CH3-functionalized α-cristobalite SiO2(101) with 4.9 Si–CH3 sites/nm², Al atom (bonded to 3 Cl, and to O of the surface) of intact adsorbed AlCl3, adsorbate coverage of 0.61 per nm² by r2SCAN+rVV10 => shortest Al–Cl bond length 2.10 Å, longest Al–Cl bond length 2.12 Å, Al(adsorbate)-O(surface) bond distance 1.93 Å, height above the topmost non-hydrogen atom of the adsorbate-free surface 0.4 Å